Computed values

solid Fe2(StBu)2(NO)4, molecular crystal, space group C2/m, 1 formula unit per primitive cell / rev-vdW-DF2 / shortest intermolecular Fe-C contact: 4.16 Å